* Mg2ZnHg4Te7 [R3m]: r2SCAN meta-GGA calculated smallest direct gap 0.231 eV
* ordered HgS0.25Se0.75 [P3m1]: DFT-LDA (remark: doubtful: it includes the strain energy of another functional's geometry) formation energy -0.22 eV/atom
* Cu4Al [P213], -1% biaxial strain in the (110) plane: GGA-PBEsol calculated band gap 0.00 eV
* ordered Hg0.4Zn0.6Se0.8Te0.2 [R3m]: GGA-PBEsol calculated band gap 0.00 eV
* C2N2O6S2 [C2/c], at 1.5 GPa: r2SCAN+rVV10 (remark: doubtful) hole mass (harmonic mean over directions) 7.059 m_e
* Tl2MnSnTe4 [I-42m], -2% biaxial strain in the (001) plane: PBEsol+SOC largest spin moment on one atom 4.168 μB, largest orbital moment on one atom, in size 0.037 μB
* Sr3MgV2O9 [P-3m1]: PBE+U volume 12.1 Å³/atom
* TiNbSi2As2 [P4mm]: GGA-PBEsol formation energy -0.71 eV/atom
* PtAuO2 [P2/m]: HSE06 hybrid DFT calculated band gap 0.00 eV
* MnFe14Al [Cmmm], +1.5% uniaxial strain along [001]: MACE-MPA-0 (machine-learned potential) volume 11.9 Å³/atom
* Fe2PtNi9 [P4/mmm]: MACE-MPA-0 (machine-learned potential) formation energy -0.08 eV/atom
* Cd2PtSn [Cmc21]: MACE-MPA-0 (machine-learned potential) (remark: without LO-TO splitting) highest zone-center phonon 139 cm-1